First-principles data

With r2SCAN+rVV10, we obtain for the reaction Ge-H* + HfCp(NMe2)3 → Ge-Hf(C5H5)(NMe2)2* + HNMe2 (HfCp(NMe2)3 = (cyclopentadienyl)tris(dimethylamido)hafnium) on Si0.5Ge0.5(100)-(2×1), with one H on each dimer atom (1.22 nm² cell) (remark: one random arrangement of the alloy) a Hf-Ge distance of the bond formed in the reaction, in the product geometry of 2.81 Å.